crystal & space group & functional & enthalpy of formation [eV/atom] \\
\hline
GeIn4S10Si & P1, No. 1 & PET-OMat-S (machine-learned potential) & -0.46 \\